We ran r2SCAN+rVV10 on In4TeSe3 [R-3m] and found that its computed VBM–CBM gap is 0.70 eV.

We ran r2SCAN meta-GGA on Cu11Hg6ZnSn5BTe24 [P1] and found that its net magnetization is 0.00 μ_B/atom.

We ran r2SCAN meta-GGA on NaLa4Pd15 [P4/mmm] and found that its ρ is 10.03 g/cm³, its energy above the lowest-energy combination of other phases is 40 meV atom⁻¹, its cohesive energy per atom is 4.57 eV atom⁻¹ and its density of states at the Fermi energy is 0.41 per eV per atom.

We ran r2SCAN meta-GGA on La3InHf5Se3S10 [C2/m] and found that its Wulff shape elongation is 1.03, its particle flatness (Wulff model) is 9.59 and its area fraction of the dominant facet family in the Wulff shape is 84 %.

When TaVAuC [P-3m1] is calculated with r2SCAN meta-GGA, the maximum on-site magnetic moment is 0.59 μ_B, the magnetisation μ_0M is 0.00 T, the Fermi-level spin polarization magnitude is 0.00 % and the energy advantage of parallel spin alignment over the best alternative arrangement is -14.4 meV per magnetic atom.

We ran r2SCAN meta-GGA on the (112) surface of Cd2SiO4 [Pnma] and found that its surface energy σ is 1.04 J/m2.

We ran r2SCAN meta-GGA on Cd3BeO4 [P213] (spin-paired calculation) and found that its formation enthalpy is -1.37 eV atom⁻¹.

We ran r2SCAN+rVV10 on a (10-1) slab of Sr3GeSi2O9 [C2/c] and found that its semilocal ionization energy is 7.26 eV and its CBM depth below vacuum (semi-local functional) is 2.54 eV.

We ran the study of a defect (r2SCAN, against HSE06's band edges) on the P_S defect in BaZnS2 [Pnma] and found that its formation energy of the defect with the Fermi level at mid-gap, under growth conditions that favour it is 1.02 eV.

We ran G0W0 with spin-orbit coupling on Na3Bi3Se4S2 [P-3m1] and found that its computed VBM–CBM gap is 1.13 eV.

When CaMgSi2N4 [Pc] is calculated with HSE06 hybrid DFT, the computed direct band gap is 4.82 eV.

We ran rev-vdW-DF2 on KSn2Sb2 [R-3m] and found that its net magnetization is 0.00 μ_B/atom.